First-principles data

r2SCAN+rVV10 run on K2NaMgBr5 [Cmc21] finished: average Bader volume of K = 21.5 Å3, average Bader volume of Na = 9.7 Å3, average Bader volume of Mg = 6.3 Å3, average Bader volume of Br = 41.6 Å3
r²SCAN run on Y3RuGa3 [C2/m] finished: average Bader volume of Y = 17.2 Å3, average Bader volume of Ru = 24.9 Å3, average Bader volume of Ga = 25.6 Å3
r²SCAN run on BaPd5Si3 [Cmcm] finished: average Bader volume of Ba = 25.2 Å3, average Bader volume of Pd = 18.5 Å3, average Bader volume of Si = 14.2 Å3
r²SCAN run on hexagonal close-packed rhenium finished: average Bader volume of Re = 14.7 Å3
r²SCAN run on ScGeSbO6 [P4_2nm] finished: average Bader volume of Sc = 8.1 Å3, average Bader volume of Ge = 6.2 Å3, average Bader volume of Sb = 9.0 Å3, average Bader volume of O = 12.5 Å3
r²SCAN run on Gd2Zr2O5Se2 [I4/mmm] finished: average Bader volume of Gd = 15.4 Å3, average Bader volume of Zr = 11.1 Å3, average Bader volume of O = 16.3 Å3, average Bader volume of Se = 27.9 Å3
r2SCAN+rVV10 run on HfP2O6F2 [P-3m1] finished: average Bader volume of Hf = 9.8 Å3, average Bader volume of P = 2.7 Å3, average Bader volume of O = 16.7 Å3, average Bader volume of F = 14.9 Å3
r2SCAN+rVV10 run on Ba3AsN [P6_3/mmc] finished: average Bader volume of Ba = 27.9 Å3, average Bader volume of As = 48.5 Å3, average Bader volume of N = 16.6 Å3
r²SCAN run on ZnZrTe2 [Amm2] finished: average Bader volume of Zn = 15.5 Å3, average Bader volume of Zr = 15.9 Å3, average Bader volume of Te = 32.2 Å3
r2SCAN+rVV10 run on C6H4Cl2MnN2 [P2_1/c] finished: average Bader volume of Mn = 10.9 Å3, average Bader volume of C = 10.4 Å3, average Bader volume of N = 18.3 Å3, average Bader volume of H = 6.0 Å3, average Bader volume of Cl = 29.4 Å3
r²SCAN run on ScRu2In [P4/mmm] finished: average Bader volume of Sc = 9.8 Å3, average Bader volume of Ru = 19.8 Å3, average Bader volume of In = 16.0 Å3
r²SCAN run on Nb4SnB3 [P63/mmc] finished: average Bader volume of Nb = 13.4 Å3, average Bader volume of Sn = 24.0 Å3, average Bader volume of B = 12.3 Å3
r²SCAN run on Sr3Ag2In [P4/mmm] finished: average Bader volume of Sr = 21.6 Å3, average Bader volume of Ag = 37.9 Å3, average Bader volume of In = 44.4 Å3
r²SCAN run on BaNi2Rh [R-3m] finished: average Bader volume of Ba = 27.8 Å3, average Bader volume of Ni = 15.7 Å3, average Bader volume of Rh = 23.2 Å3
r2SCAN+rVV10 run on C22H24O16Sm2 [P-1] finished: average Bader volume of Sm = 14.5 Å3, average Bader volume of H = 5.0 Å3, average Bader volume of C = 8.8 Å3, average Bader volume of O = 15.8 Å3
r²SCAN run on Ta4FeRh [P4/mcc] finished: average Bader volume of Ta = 16.3 Å3, average Bader volume of Fe = 14.7 Å3, average Bader volume of Rh = 17.9 Å3
r²SCAN run on Ba2AgGe3 [Fddd] finished: average Bader volume of Ba = 28.5 Å3, average Bader volume of Ag = 26.5 Å3, average Bader volume of Ge = 28.3 Å3
r²SCAN run on Cu3Ag [Pmma] finished: average Bader volume of Cu = 12.0 Å3, average Bader volume of Ag = 15.8 Å3
r²SCAN run on CaMgAuGa [C2/m] finished: average Bader volume of Ca = 14.6 Å3, average Bader volume of Mg = 13.5 Å3, average Bader volume of Au = 37.3 Å3, average Bader volume of Ga = 21.3 Å3
r2SCAN+U run on MnAlO3 [P-1] finished: average Bader volume of Mn = 7.9 Å3, average Bader volume of Al = 3.2 Å3, average Bader volume of O = 12.0 Å3
r²SCAN run on KNaCaMg5Si8O22F2 [C2] finished: average Bader volume of F = 15.0 Å3
r2SCAN+rVV10 run on Fr3PaTe8 [I-42m] finished: average Bader volume of Fr = 45.7 Å3, average Bader volume of Pa = 21.5 Å3, average Bader volume of Te = 47.8 Å3
r2SCAN+U run on La2Cu(SeO3)4 [P2_1/c] finished: average Bader volume of La = 17.6 Å3, average Bader volume of Cu = 13.7 Å3, average Bader volume of Se = 17.8 Å3, average Bader volume of O = 14.5 Å3
r²SCAN run on Y4Mg3Al [R-3m] finished: average Bader volume of Y = 21.7 Å3, average Bader volume of Mg = 27.3 Å3, average Bader volume of Al = 42.6 Å3
r²SCAN run on BaPdAgSn2 [P4/nmm] finished: average Bader volume of Ba = 26.9 Å3, average Bader volume of Pd = 24.6 Å3, average Bader volume of Ag = 23.8 Å3, average Bader volume of Sn = 26.1 Å3
r²SCAN run on Cu4Au4Ge [I4/mmm] finished: average Bader volume of Cu = 11.8 Å3, average Bader volume of Au = 18.3 Å3, average Bader volume of Ge = 14.2 Å3
r²SCAN run on Li4Hg [I4/m] finished: average Bader volume of Li = 4.2 Å3, average Bader volume of Hg = 71.5 Å3
r²SCAN run on Pd2Ag2Ga7 [C2/m] finished: average Bader volume of Pd = 17.9 Å3, average Bader volume of Ag = 18.4 Å3, average Bader volume of Ga = 15.5 Å3
r²SCAN run on Gd2Al [Pnma] finished: average Bader volume of Gd = 23.0 Å3, average Bader volume of Al = 35.1 Å3
r2SCAN+rVV10 run on C7H5BrN2S [P-1] finished: average Bader volume of C = 10.8 Å3, average Bader volume of H = 6.3 Å3, average Bader volume of N = 13.3 Å3, average Bader volume of S = 24.8 Å3, average Bader volume of Br = 37.2 Å3
r²SCAN run on Li3NpN3 [Pm-3m] finished: average Bader volume of Li = 3.5 Å3, average Bader volume of Np = 14.7 Å3, average Bader volume of N = 18.4 Å3
r²SCAN run on Zr2FeSi [Amm2] finished: average Bader volume of Zr = 15.4 Å3, average Bader volume of Fe = 18.8 Å3, average Bader volume of Si = 21.6 Å3